According to B3LYP, K2CrO4 in Pnma has a high-frequency relative permittivity of 2.52.